crystal & space group & case & method & remark & result \\
\hline
the reaction Mo((CH3)3CN)2* → Mo((CH3)3CN)* + (CH3)3CN* on Mo/Si-terminated tetragonal MoSi2(110) & - & - & harmonic transition-state theory on r2SCAN+rVV10//rev-vdW-DF2 & the same calculation in rev-vdW-DF2 missed its lab check on barriers & log10 k$_{fwd}$ (s⁻¹) at 200 °C -1.6; log10 k$_{fwd}$ (s⁻¹) at 300 °C 0.9; log10 k$_{fwd}$ (s⁻¹) at 400 °C 2.7; log10 of the reverse rate coefficient in s⁻¹ per surface site at 300 °C, for unit coverages of the reacting species 3.5 \\
amorphous In-Ga oxide (In:Ga = 1:5) & - & In atom (bonded to 5 O; 3.48 Å from the defect) at an O vacancy (charge +2; the missing O was bonded to 3 Ga; nearest metals Ga at 2.2 Å, Ga at 2.6 Å, Ga at 2.9 Å, Ga at 3.1 Å and Ga at 3.1 Å) & r2SCAN & such values missed their lab check, which had only other elements; a learned potential made the glass & ¹¹⁵In quadrupole coupling C_Q (eQV_zz/h) 106 MHz; electric field gradient asymmetry parameter 0.41 \\
Al2SbAs & P-4m2 & interstitial Cr, an ordered alloy & HSE06 & a lower state may be missing; a charge may not be stable; a further charge may be stable; this method missed its lab check & highest stable charge state 2 e \\
clean amorphous Al$_2$O$_3$ surface & - & ligand transfer O* + MoF6 → O-MoF5* + F*, which hands F to a top Al atom (originally bonded to 3 O), cell area 1.11 nm² & r2SCAN+rVV10 & not checked against measurements; a ligand has nearly transferred in the adsorbed state; one patch of a glass that a learned potential made & reactant adsorption energy before reaction (negative means binding) -2.63 eV \\
Cl/Al(111) at a coverage of 4.8 atoms/nm² & - & recoil ejection of AlCl from the surface, kick along the outward normal to the group fragment of 1 Al and 1 Cl as a whole with ligands that it shared with its neighbours, which has 9 Al-Al and 1 Cl-Al bonds to the surface and whose Al lies 5.60 Å below the highest atom, 0.83 nm² cell at 0 K & r2SCAN molecular dynamics & not checked against measurements & estimated kinetic energy of outward center-of-mass motion of escaped Al$_2$Cl$_4$ for a recoil of 5.005 eV 0.06 eV; estimated kinetic energy of outward center-of-mass motion of escaped Al$_2$Cl$_4$ for a recoil of 6.723 eV 0.89 eV; estimated kinetic energy of outward center-of-mass motion of escaped Al$_2$Cl$_4$ for a recoil of 7.427 eV 1.13 eV \\
clean (2 × 1) Si(001) surface & - & gain peak (mostly the symmetric Si-H stretch of SiH2 bonded to Cl and Ge) in the infrared difference spectrum (after less before, reacting groups only, field normal to the surface, 20 cm-1 line width) of the step SiH3Cl(g) → SiH2Cl* + H* (at neighbouring atoms of two dimers in one row (bare Si and bare Ge)), simulation cell of 2.4 nm² & r2SCAN+rVV10 & the product may have lower forms & vibrational frequency in the harmonic approximation 2212 cm-1 \\
a single Pt adatom on Ta(100) & - & - & r2SCAN+rVV10 & - & adatom–Ta bond length (shortest) at the lowest-barrier diffusion transition state 2.50 angstrom; Δz from the clean surface's topmost atom, at the saddle point of the hop with the lowest activation energy 2.07 angstrom; q$_{Bader}$ at the saddle point of the easiest hop -1.03 e; unsigned Hirshfeld spin moment of the adatom in the transition state for the easiest hop 0.00 μB \\
cubic Y$_2$O$_3$ & No. 206 & $\mathrm{Cu_{Y}}$, charge +1, spin 1/2, on the Y site with 6 O at a mean 2.28 Å, about C1 symmetry, nucleus: Cu with 4 O at 1.86 to 1.91 Å, part of the defect, 3.23 Å from the atom with the most spin & HSE06 & transition-metal guests' couplings missed their lab check & ⁶³Cu A-tensor eigenvalue with the smallest absolute value 2.63 MHz; principal value of A(⁶³Cu) with the second-largest magnitude -5.00 MHz; largest-magnitude principal value of the ⁶³Cu hyperfine tensor -9.27 MHz; core spin-polarization contribution to A$_{iso}$(⁶³Cu) 0.40 MHz \\